{"compound": "LaCrSe3(010) surface", "space_group": "Pnma", "system": "7.9 Å film", "method": "HSE06", "magnetic moment [μB/atom]": 0.60}
{"compound": "Mg2Zn3S4Se(100) surface", "space_group": "I-4m2", "system": "3.9 Å film", "method": "PBEsol", "surface energy [J/m2]": 0.45}
{"compound": "Ti2Ta3Ge3", "space_group": "P6_3/mcm", "system": "neutral Ti vacancy, 32-atom cell, from the pure elements", "method": "mBEEF", "remark": "doubtful: it includes the strain energy of another functional's geometry", "formation energy [eV]": 2.20}
{"compound": "YbRu2P2", "space_group": "I4/mmm", "system": "neutral P-on-Ru antisite defect, 25-atom cell, from the pure elements", "method": "PBEsol", "formation energy [eV]": 2.97}
{"compound": "InAl4P3Sb2", "space_group": "R3m", "system": "Cd-for-In substitution, 1 in 4", "method": "HSE06", "substitution energy [eV]": 0.71}
{"compound": "TiVO4(010) surface", "space_group": "P2_1/m", "system": "3.7 Å film", "method": "r2SCAN", "magnetic moment [μB/atom]": 0.17}
{"compound": "GaAl6N3P4", "space_group": "R3m", "system": "neutral Ga-on-Al antisite (site 5 of 6), 42-atom cell", "method": "HISS", "calculated widest gap near the Fermi level [eV]": 0.492, "calculated gap between filled and empty levels [eV]": 0.492}
{"compound": "Hf2Nb2CN2(100) surface", "space_group": "Imm2", "system": "6.6 Å film", "method": "HSE06", "remark": "doubtful: it includes the strain energy of another functional's geometry", "surface energy [J/m2]": 1.73}
{"compound": "Ga6NSb2PAs2", "space_group": "Pm", "method": "PBEsol", "volume [Å³/atom]": 22.0}
{"compound": "Cs2TeCl4Br2(100) surface", "space_group": "I4/mmm", "system": "11.3 Å film", "method": "r2SCAN", "ionization potential [eV]": 6.52}
{"compound": "Hf3Cu2Zn3", "space_group": "P-62m", "system": "Ag-for-Cu substitution, 1 in 6", "method": "r2SCAN", "lattice constant a [Å]": 6.565, "lattice constant c [Å]": 3.635, "mean distance from the doped site to its 9 nearest neighbours [Å]": 2.761, "change in volume per atom [%]": 1.717}
{"compound": "Zr3Ga3Al", "system": "film with its surfaces parallel to the (100) planes, about 10 Å thick (on the ordered crystal's own axes)", "method": "r2SCAN", "work function [eV]": 3.77}
{"compound": "Sc3As2S", "space_group": "Immm", "method": "LDA", "remark": "doubtful: it includes the strain energy of another functional's geometry", "formation energy [eV/atom]": -1.74}
{"compound": "θ-Al2Cu", "space_group": "I4/mcm", "system": "neutral Al vacancy, 24-atom cell, Al-rich", "method": "AM05", "remark": "doubtful: it includes the strain energy of another functional's geometry", "formation energy [eV]": 1.69}
{"compound": "ErPdAsP(100) surface", "space_group": "P4/nmm", "system": "3.9 Å film", "method": "EV93", "work function [eV]": 3.68}
{"compound": "Zr4S7Se", "space_group": "P3m1", "system": "Hf-for-Zr substitution (site 2 of 4), 1 in 12", "method": "PBEsol0", "calculated widest gap near the Fermi level [eV]": 1.912, "calculated gap between filled and empty levels [eV]": 1.912}
{"compound": "L12 NbRu3", "system": "Sc-for-Nb substitution, 1 in 8", "method": "OFR2", "density of states within about 0.4 eV of the Fermi level [states/eV per atom]": 1.168}
{"compound": "PdAu4In2", "space_group": "Cmmm", "method": "MVS", "density of states within about 0.4 eV of the Fermi level [states/eV per atom]": 0.348}
{"compound": "Y7Au2Te2", "space_group": "Imm2", "system": "Al-for-Au substitution, 1 in 6", "method": "SCAN+rVV10", "remark": "doubtful: it includes the strain energy of another functional's geometry", "substitution energy [eV]": 1.79}
{"compound": "Pt7In", "space_group": "Fm-3m", "system": "Hg substituting for In, 1 in 4", "method": "WC", "density of states within about 0.4 eV of the Fermi level [states/eV per atom]": 1.037}
{"compound": "CaTlSCl", "space_group": "R3m", "method": "TASK", "hole mass (harmonic mean over directions) [m_e]": 0.862}
{"compound": "La3NiInS7", "space_group": "P6_3", "system": "Sb-for-S substitution (site 1 of 3), 1 in 14", "method": "LDA", "remark": "not the ground state", "net spin moment of the cell [μB]": 2.998, "largest spin moment on one atom [μB]": 1.094}
{"compound": "Au3Ag3Ga(0001) surface", "space_group": "P6_3/m", "system": "11.8 Å film", "method": "r2SCAN", "work function [eV]": 4.85}
{"compound": "Mo2RhNi(100) surface", "space_group": "I4/mmm", "system": "5.6 Å film", "method": "PBEsol", "density of states within about 0.2 eV of the Fermi level [states/eV per atom]": 1.320}
{"compound": "MgSc2Sn2(100) surface", "space_group": "P4/mbm", "system": "11.1 Å film", "method": "HSE06", "calculated band gap [eV]": 0.00}
{"compound": "WNiGe", "space_group": "Pnma", "method": "r2SCAN-L", "remark": "doubtful: it includes the strain energy of another functional's geometry", "formation energy [eV/atom]": 0.03}
{"compound": "Mo2C", "space_group": "R-3m", "method": "HISS", "calculated band gap [eV]": 0.00, "measured": "Mo2C (hexagonal, L'3 type, P63/mmc): band gap 0 eV (a metal, no gap)"}
{"compound": "La2Rh3Zn", "space_group": "P63/mmc", "method": "PBEsol", "remark": "without LO-TO splitting", "highest zone-center phonon [cm-1]": 244}
{"compound": "Mg3Bi2", "system": "film with its surfaces parallel to the (0001) planes, about 14 Å thick, with As for the outermost Bi", "method": "HSE06", "electron affinity [eV]": 4.98}
{"compound": "LiCaCl3", "space_group": "R3c", "method": "r2SCAN", "calculated widest gap near the Fermi level [eV]": 6.574, "calculated gap between filled and empty levels [eV]": 6.574}
{"compound": "VNi2Zn", "space_group": "P4/mmm", "system": "neutral interstitial O, 32-atom cell, from the pure elements", "method": "r2SCAN", "formation energy [eV]": -0.18}
{"compound": "Mg10Ag12CdPb", "space_group": "C2/m", "method": "HSE12s", "remark": "doubtful: it includes the strain energy of another functional's geometry", "energy of mixing from Mg5Ag6Pb and Mg5Ag6Cd in the Immm structure [meV/atom]": 0.938}